Simulation summary

ScZr4Ga in Cmmm / DFT-PBEsol / K_0: 91 GPa
Ga3Al2BP6 in P3m1 / GFN1-xTB (tight binding) / K_0: 78 GPa
V2TaNbN4 in P3m1 / SevenNet-l3i5 (machine-learned potential) / K_0: 206 GPa
Zr2PdCu in P4/mmm / hybrid DFT (HSE06) / K_0: 135 GPa
CaNiCuSi in P6_3mc / PET-OMat-S (machine-learned potential) / K_0: 76 GPa
Li2ScYSe4 in P2/m / PET-MAD-S 1.6 (machine-learned potential) / K_0: 43 GPa
SrMgZn2F8 in Cmmm / DFT-PBEsol / K_0: 90 GPa
HfZrSn in P4/nmm / MACE-MPA-0 (machine-learned potential) / K_0: 103 GPa
Ta2Nb4Mo3W3 in I4/mmm / DFT-PBEsol / K_0: 247 GPa
KNa2H3 in Immm / DFT (LDA) / K_0: 22 GPa
Ca2ScIO6 in R3 / DFT-PBEsol / K_0: 131 GPa
NbTaMo4 in Cmmm / hybrid DFT (HSE06) / K_0: 259 GPa
Hf4GaPC2 in P-6m2 / hybrid DFT (HSE06) / K_0: 166 GPa
Ca7MgSi4 in P-43m / DFT-PBEsol / K_0: 40 GPa
In3Ga2N5 in R3m / PET-OMAD-S (machine-learned potential) / K_0: 145 GPa
LiYSSe in R3m / MACE-MPA-0 (machine-learned potential) / K_0: 42 GPa